At the r2SCAN+U level, Mn1 O5 Si1 Sr1 (space group Pnma) shows a theoretical density of 4.81 g cm⁻³.
At the r2SCAN+rVV10 level, Al1 In1 S1 Se2 (space group P61) shows a magnetization M of 0.00 Bohr magnetons per atom.
At the r2SCAN meta-GGA level, NbWCo2 (space group Cmmm) shows a formation energy from the elements of 0.04 eV/atom.
According to r2SCAN meta-GGA, O8 Ru3 (space group Cmmm) has a formation energy from the elements of -0.93 eV/atom.
At the r2SCAN+rVV10 level, Ni3 P4 W1 (space group P21/c) shows a magnetization M of 0.00 Bohr magnetons per atom.
At the r2SCAN meta-GGA level, a (110) slab of Ba3 O15 Re1 Ta4 (space group P4/mbm) shows an E_surf of 1.22 J m⁻².
At the r2SCAN+rVV10 level, Ruddlesden-Popper Sr3Mo2O7 shows a theoretical density of 5.84 g cm⁻³, an energy relative to competing phases of 1 meV per atom, an E_coh per atom of 5.91 eV/atom and a density of states at the Fermi energy of 0.35 per eV per atom.
At the r2SCAN meta-GGA level, Al2 Ni1 O6 Ti1 (space group R3) shows a formation energy from the elements of -2.86 eV/atom.
At the r2SCAN with spin-orbit coupling in second variation level, FeB (space group Cmcm) shows a r2SCAN orbital moment on the atom with the largest magnetic moment of 0.023 μ_B.
At the r2SCAN meta-GGA level, Mg1 O3 Ta1 (space group P-3c1) shows a magnetization M of 0.00 Bohr magnetons per atom.
According to r2SCAN+U, Co1 Ni1 O2 (space group R-3m) has a theoretical density of 6.61 g cm⁻³.
According to r2SCAN meta-GGA, the (10-10) surface of Ni2In-type SrF2 (space group P63/mmc) (remark: perhaps lowered by a distortion) has an E_surf of 0.39 J m⁻². As measured, SrF2 (fluorite, Fm-3m) has a surface energy of 0.42 J/m² (controlled cleavage).
At the r2SCAN+rVV10 level, RhZrSbSe5 (space group P2/m) shows a theoretical density of 5.93 g cm⁻³, an energy relative to competing phases of 173 meV per atom, an E_coh per atom of 4.23 eV/atom and a density of states at the Fermi energy of 0.29 per eV per atom.
According to r2SCAN+rVV10, ZnMnCrTe3 (space group Imm2) has a magnetization M of 0.67 Bohr magnetons per atom.
At the r2SCAN meta-GGA level, AlB2-type GdB2 shows a maximum local magnetic moment of 7.09 μ_B, a magnetization of 2.31 T, a magnitude of the spin polarisation of the Fermi-level density of states of 37 % and a ferromagnetic stabilization energy relative to the lowest competing magnetic order of 17 meV per magnetic atom.
At the r2SCAN+rVV10 level, Ag4 Se1 (space group P4/nmm) shows a mean atomic volume of 18.4 Å3/atom.
According to r2SCAN+rVV10, Ga2 Mo1 O6 (space group Pbcn) has a formation energy from the elements of -2.09 eV/atom.
At the r2SCAN meta-GGA level, C1 Ta1 Ti1 (space group P3m1) (remark: the magnetic order is undecided) shows a magnetization M of 0.17 Bohr magnetons per atom.
At the r2SCAN meta-GGA level, BaIn2ZrSe6 (space group P-1) shows a theoretical density of 4.77 g cm⁻³, an energy relative to competing phases of 59 meV per atom, an E_coh per atom of 4.07 eV/atom and a density of states at the Fermi energy of 0.17 per eV per atom.
At the r2SCAN+rVV10 level, Ir2 O5 Sr1 (space group P-1) shows a mean atomic volume of 14.0 Å3/atom.
According to r2SCAN+U, LuVO3 perovskite has a formation energy from the elements of -3.25 eV/atom.
At the r2SCAN meta-GGA level, Ir1 O6 V2 (space group Cmmm) shows a maximum local magnetic moment of 0.94 μ_B, a magnetization of 0.14 T, a magnitude of the spin polarisation of the Fermi-level density of states of 70 % and a ferromagnetic stabilization energy relative to the lowest competing magnetic order of 7 meV per magnetic atom.
According to r2SCAN meta-GGA, Ba1 Ga3 La5 (space group I4/mmm) (remark: the magnetic order is undecided) has a maximum local magnetic moment of 0.10 μ_B, a magnetization of 0.02 T and a magnitude of the spin polarisation of the Fermi-level density of states of 4 %.
At the HSE06 hybrid DFT level, As5 In3 O12 (space group I-43m) shows a calculated minimum direct energy gap of 3.84 eV and a calculated band gap including spin-orbit coupling of 3.84 eV.